Q: What does r2SCAN give for TiNiSi2 (Pmn2_1)?
A: The calculated bandgap energy is 0.00 eV.

Q: What does PBEsol give for Sc3CoAl3Ge2 (P-62m)?
A: The elastic modulus C33 is 202.5 GPa, the elastic modulus C44 is 107.1 GPa, the Poisson's ratio (Voigt–Reuss–Hill average) is 0.191, the polycrystalline longitudinal elastic wave velocity v_l is 6.896 km/s, the transverse wave speed c_T in a polycrystalline solid is 4.263 km/s and the elastic Debye temperature θ_D is 550.0 K.

Task: estimate the vdW-DF2 result for NbSn2PtTe8 (P3m1).
Answer: density of states within about 0.4 eV of the Fermi energy 0.596 states/eV per atom

Task: estimate the PBEsol+D3(BJ) result for CdHgSSe (P3m1) (-2.4% biaxial strain in the (0001) plane).
Answer: calculated bandgap energy 0.00 eV

Task: estimate the v2-sregTM result for ScPdSn (P-62m) (-2% uniaxial strain along [0001]).
Answer: density of states within about 0.2 eV of the Fermi energy 0.385 states/eV per atom

Q: What does PET-OMat-S (machine-learned potential) give for Ti3Si (Pm-3n) (lattice fixed to that of V3Si)?
A: The G_VRH is 95.52 GPa, the isotropic Young's modulus in the Voigt–Reuss–Hill (VRH) scheme is 254.9 GPa, the elastic modulus C11 is 416.7 GPa, the elastic modulus C12 is 176.2 GPa, the elastic modulus C44 is 81.83 GPa and the Poisson's ratio (Voigt–Reuss–Hill average) is 0.334.

Task: estimate the SevenNet-l3i5 (machine-learned potential) result for Li2ZnGeO4 (I-42m).
Answer: lowest zone-center optical phonon frequency (negative if imaginary) 147.6 cm-1

Task: estimate the PBEsol result for V5CuFe4 (P4/mmm).
Answer: density of states within about 0.2 eV of the Fermi energy 1.169 states/eV per atom, electron spin polarization in an energy window around E_F 5.76 %, highest spin magnetic moment among all atomic sites 0.554 μB, magnetocrystalline anisotropy per atom (positive favours an easy axis over an easy plane) 0.000 meV atom⁻¹, uniaxial magnetocrystalline anisotropy constant K_u (positive for easy axis) 0.001 MJ/m³ and orbital magnetic moment of the most magnetic element 0.005 μB

Q: What does SevenNet-0 (machine-learned potential) give for CoCuInSb (P2/m)?
A: The E_form is 0.02 eV/atom.

Q: What does rVV10 give for C22H12S2 (P2_1) (P = 2 GPa)?
A: The calculated bandgap energy is 1.26 eV.

Q: What does r2SCAN+SOC give for Zr3Bi2P (Cmcm)?
A: The calculated bandgap energy is 0.00 eV.

Q: What does r2SCAN give for A15 W (uniaxial strain ∥ [110]: -0.5%) (remark: doubtful)?
A: The density of states within about 0.2 eV of the Fermi energy is 0.326 states/eV per atom.

Q: What does HSEsol+SOC give for La2ScO2 (I4/mmm) (remark: doubtful: the k-mesh, or the interpolation on it, may be too coarse)?
A: The density of states within about 0.2 eV of the Fermi energy is 0.566 states/eV per atom.

Task: estimate the rVV10 result for C14H12Br4 (P-1).
Answer: average electron effective mass 0.96 m_0

Task: estimate the MS0 result for LaRh2O6 (P-31m) (+2.4% biaxial strain in the (10-10) plane).
Answer: calculated bandgap energy 0.00 eV

Task: estimate the r2SCAN result for Sc2In2AlN5 (R3m) (R3m-type order, 12% pairs of dissimilar atoms).
Answer: volume per atom 11.3 Å³ per atom